Relaxed structures from a DFT study of CH2CO adsorbed on Al/Ru-terminated RuAl(110)

They can include metastable forms and reference structures, such as a clean host or a free molecule. Learned potentials proposed many of the starting structures, and made any amorphous part.

A slab (Al32C2H2ORu32), relaxed in rev-vdW-DF2 with the first 32 atoms held:
69
Lattice="10.3674 0 0 -3.4558 9.7744 0 0 0 22.5" pbc="T T F"
Ru 0.864 1.222 6
Al 3.456 1.222 6
Ru 6.048 1.222 6
Al 8.639 1.222 6
Al 0 3.665 6
Ru 2.592 3.665 6
Al 5.184 3.665 6
Ru 7.776 3.665 6
Ru -0.864 6.109 6
Al 1.728 6.109 6
Ru 4.32 6.109 6
Al 6.912 6.109 6
Al -1.728 8.553 6
Ru 0.864 8.553 6
Al 3.456 8.553 6
Ru 6.048 8.553 6
Al 0 0 8.116
Ru 2.592 0 8.116
Al 5.184 0 8.116
Ru 7.776 0 8.116
Ru -0.864 2.444 8.116
Al 1.728 2.444 8.116
Ru 4.32 2.444 8.116
Al 6.912 2.444 8.116
Al -1.728 4.887 8.116
Ru 0.864 4.887 8.116
Al 3.456 4.887 8.116
Ru 6.048 4.887 8.116
Ru -2.592 7.331 8.116
Al 0 7.331 8.116
Ru 2.592 7.331 8.116
Al 5.184 7.331 8.116
Ru 0.864 1.226 10.211
Al 3.455 1.22 10.225
Ru 6.042 1.212 10.193
Al 8.631 1.216 10.193
Al 0.005 3.67 10.201
Ru 2.595 3.665 10.206
Al 5.176 3.657 10.197
Ru -0.881 6.108 10.243
Al 1.729 6.115 10.198
Ru 4.323 6.099 10.216
Al 3.457 8.548 10.208
Ru 6.066 8.549 10.204
Al -1.706 8.568 10.193
Ru 0.87 8.55 10.214
Ru 7.771 3.682 10.259
Al 6.906 6.102 10.252
Al 5.171 0.004 12.347
Ru 7.759 0.025 12.293
Ru -0.801 2.372 12.265
Al 6.918 2.434 12.293
Ru 4.367 2.46 12.303
Ru 0.931 4.885 12.284
Al 3.491 4.884 12.343
Al -0.02 7.322 12.342
Ru 2.56 7.325 12.307
Al 5.104 7.39 12.272
Ru -0.866 9.762 12.308
Al 1.781 2.432 12.352
Al -1.589 4.803 12.391
Ru 6.016 5.007 12.431
Ru 7.749 7.379 12.383
Al 6.909 9.751 12.354
C 7.108 5.98 13.824
O 7.796 4.816 13.997
C 7.257 7.144 14.6
H 6.404 7.772 14.855
H -2.281 7.169 15.313

A slab (Al32C2H2ORu32), relaxed in rev-vdW-DF2 with the first 32 atoms held:
69
Lattice="10.3674 0 0 -3.4558 9.7744 0 0 0 22.5" pbc="T T F"
Ru 0.864 1.222 6
Al 3.456 1.222 6
Ru 6.048 1.222 6
Al 8.639 1.222 6
Al 0 3.665 6
Ru 2.592 3.665 6
Al 5.184 3.665 6
Ru 7.776 3.665 6
Ru -0.864 6.109 6
Al 1.728 6.109 6
Ru 4.32 6.109 6
Al 6.912 6.109 6
Al -1.728 8.553 6
Ru 0.864 8.553 6
Al 3.456 8.553 6
Ru 6.048 8.553 6
Al 0 0 8.116
Ru 2.592 0 8.116
Al 5.184 0 8.116
Ru 7.776 0 8.116
Ru -0.864 2.444 8.116
Al 1.728 2.444 8.116
Ru 4.32 2.444 8.116
Al 6.912 2.444 8.116
Al -1.728 4.887 8.116
Ru 0.864 4.887 8.116
Al 3.456 4.887 8.116
Ru 6.048 4.887 8.116
Ru -2.592 7.331 8.116
Al 0 7.331 8.116
Ru 2.592 7.331 8.116
Al 5.184 7.331 8.116
Ru 0.853 1.233 10.211
Al 3.433 1.196 10.165
Ru 6.032 1.223 10.2
Al 8.637 1.216 10.205
Al -0.001 3.672 10.197
Ru 2.609 3.658 10.243
Ru 7.774 3.67 10.215
Ru -0.876 6.119 10.208
Al 1.712 6.096 10.205
Al 6.904 6.111 10.218
Ru 0.879 8.545 10.211
Al -1.716 8.567 10.225
Al 3.477 8.563 10.193
Ru 6.066 8.56 10.195
Al 5.181 3.669 10.253
Ru 4.313 6.096 10.273
Al 5.209 0.029 12.349
Ru 2.636 0.08 12.315
Ru -0.824 2.433 12.293
Al 6.984 2.377 12.251
Al 1.73 2.477 12.344
Ru 0.759 4.906 12.295
Al 8.578 4.889 12.345
Ru -2.591 7.346 12.309
Al 5.22 7.333 12.296
Ru 2.551 7.405 12.263
Ru 4.343 9.748 12.304
Al -3.422 9.765 12.345
Ru 4.34 2.405 12.408
Ru 6.06 4.771 12.42
Al 3.277 4.957 12.383
Al -0.031 7.376 12.357
C 4.974 3.71 13.828
O 4.236 4.863 13.976
C 6.261 3.792 14.466
H 6.813 2.87 14.677
H 6.43 4.595 15.191

A slab (Al32C2H2ORu32), relaxed in rev-vdW-DF2 with the first 32 atoms held:
69
Lattice="10.3674 0 0 -3.4558 9.7744 0 0 0 22.5" pbc="T T F"
Ru 0.864 1.222 6
Al 3.456 1.222 6
Ru 6.048 1.222 6
Al 8.639 1.222 6
Al 0 3.665 6
Ru 2.592 3.665 6
Al 5.184 3.665 6
Ru 7.776 3.665 6
Ru -0.864 6.109 6
Al 1.728 6.109 6
Ru 4.32 6.109 6
Al 6.912 6.109 6
Al -1.728 8.553 6
Ru 0.864 8.553 6
Al 3.456 8.553 6
Ru 6.048 8.553 6
Al 0 0 8.116
Ru 2.592 0 8.116
Al 5.184 0 8.116
Ru 7.776 0 8.116
Ru -0.864 2.444 8.116
Al 1.728 2.444 8.116
Ru 4.32 2.444 8.116
Al 6.912 2.444 8.116
Al -1.728 4.887 8.116
Ru 0.864 4.887 8.116
Al 3.456 4.887 8.116
Ru 6.048 4.887 8.116
Ru -2.592 7.331 8.116
Al 0 7.331 8.116
Ru 2.592 7.331 8.116
Al 5.184 7.331 8.116
Ru 0.873 1.206 10.221
Al 3.463 1.235 10.233
Ru 6.044 1.222 10.206
Al 8.635 1.23 10.201
Al -0.009 3.662 10.215
Ru 2.589 3.662 10.216
Al 5.178 3.667 10.223
Ru 7.766 3.67 10.199
Ru -0.859 6.109 10.21
Al 1.738 6.107 10.206
Ru 4.324 6.114 10.214
Al 6.911 6.117 10.202
Al -1.734 8.531 10.215
Al 3.456 8.549 10.215
Ru 0.849 8.559 10.217
Ru 6.045 8.557 10.212
Ru 7.777 0.034 12.295
Al 10.334 0.03 12.321
Ru 9.453 2.448 12.298
Al 1.651 2.466 12.303
Al 6.869 2.477 12.33
Al -1.711 4.905 12.333
Ru 0.878 4.891 12.297
Ru 6.078 4.931 12.291
Al 0.054 7.296 12.296
Ru 2.619 7.295 12.301
Al 1.784 9.717 12.307
Ru 4.289 2.382 12.4
Al 3.489 4.853 12.356
Ru -2.57 7.387 12.398
Al 5.192 7.361 12.362
Ru -0.829 9.76 12.477
C -2.216 8.894 13.834
C 3.305 1.185 13.873
H -2.96 9.533 14.374
H -1.744 8.317 14.647
O 3.451 1.488 15.014

A slab (Al32C2H2ORu32), relaxed in rev-vdW-DF2 with the first 32 atoms held:
69
Lattice="10.3674 0 0 -3.4558 9.7744 0 0 0 22.5" pbc="T T F"
Ru 0.864 1.222 6
Al 3.456 1.222 6
Ru 6.048 1.222 6
Al 8.639 1.222 6
Al 0 3.665 6
Ru 2.592 3.665 6
Al 5.184 3.665 6
Ru 7.776 3.665 6
Ru -0.864 6.109 6
Al 1.728 6.109 6
Ru 4.32 6.109 6
Al 6.912 6.109 6
Al -1.728 8.553 6
Ru 0.864 8.553 6
Al 3.456 8.553 6
Ru 6.048 8.553 6
Al 0 0 8.116
Ru 2.592 0 8.116
Al 5.184 0 8.116
Ru 7.776 0 8.116
Ru -0.864 2.444 8.116
Al 1.728 2.444 8.116
Ru 4.32 2.444 8.116
Al 6.912 2.444 8.116
Al -1.728 4.887 8.116
Ru 0.864 4.887 8.116
Al 3.456 4.887 8.116
Ru 6.048 4.887 8.116
Ru -2.592 7.331 8.116
Al 0 7.331 8.116
Ru 2.592 7.331 8.116
Al 5.184 7.331 8.116
Ru 0.856 1.232 10.211
Al 3.454 1.219 10.213
Ru 6.059 1.213 10.215
Al -0.003 3.662 10.209
Ru 2.587 3.668 10.215
Al 5.183 3.668 10.201
Ru 7.787 3.662 10.21
Ru -0.86 6.106 10.216
Al 1.733 6.117 10.224
Ru 4.316 6.11 10.206
Al 6.909 6.107 10.213
Ru 0.866 8.55 10.207
Al 3.454 8.549 10.213
Al -1.725 8.553 10.201
Ru 6.036 8.56 10.214
Al 8.646 1.231 10.263
Al 5.152 0.023 12.331
Al 1.727 2.423 12.35
Al 6.883 2.442 12.283
Ru 4.306 2.471 12.29
Ru 0.849 4.867 12.287
Al 3.432 4.915 12.34
Ru 6.033 4.869 12.294
Ru -2.561 7.326 12.289
Al 0.034 7.319 12.341
Al 5.216 7.31 12.33
Ru 2.611 7.358 12.318
Al 6.919 9.747 12.283
Ru -0.876 9.756 12.294
Ru -0.857 2.455 12.413
Al 8.62 4.879 12.35
Ru 4.313 9.765 12.533
C 8.369 0.839 14.188
O 9.063 1.836 14.478
C 4.177 9.537 14.751
H 4.725 8.705 15.2
H 3.207 9.745 15.212
